CsI in Fm-3m (+3% biaxial strain in the (001) plane, other dimensions held) was studied in PBE, where its conduction-band effective mass equals 0.36 m0. When unstrained CsI (CsCl type, Pm-3m) is measured, the electron mass is 0.42 m_e (band mass, not polaron mass).